Compound  Symmetry  System  Theory  Remark  Theoretical band gap [eV]
cesium vanadium iodide (CsVI3)  P6_3/mmc  (10-10) surface plane, 13.8 Å thick layer  GGA-PBEsol  not the ground state  0.39